Calculated properties

| compound | case | functional | remark | E_seg,min (from a bulk Ru interstitial site, negative if bound) [eV] |
|---|---|---|---|---|
| N at the (11-21)[1-100] symmetric tilt grain boundary in hcp Ru | one solute atom per 0.84 nm² | r²SCAN | this method missed its lab check | -0.55 |